Computed values

[r2SCAN meta-GGA] amorphous O₆₆.₆₇Si₃₃.₃₃, magnesium in an interstitial position, avg. over sites (remark: the same calculation in HSE06 failed its lab check; a learned potential made the glass): (+2/+1) double donor level above the valence band = 3.34 eV, (+1/0) donor level above the valence band = 4.04 eV
[r2SCAN+rVV10] amorphous (In₂O₃)₀.₇₅₇(SnO₂)₀.₁₀₈(Ga₂O₃)₀.₀₄₅(ZnO)₀.₀₉ (remark: a learned potential made the glass; this method failed its lab check; its conductivities tend to be low): Allen-Feldman thermal conductivity at 600 K = 0.900 W/m-K
[r2SCAN meta-GGA] amorphous Ge₃₀As₇Te₂₈S₃₅ (at.%) (remark: a learned potential made the glass): static dielectric constant ε0 = 12.716
[r2SCAN+rVV10] amorphous Si₀.₅₆Zr₀.₂₃Sr₀.₁₆Mg₀.₀₅O₀.₆₄₈N₀.₇₆₁ (remark: a learned potential made the glass): clamped-ion relative permittivity = 4.03, static dielectric constant ε0 = 12.7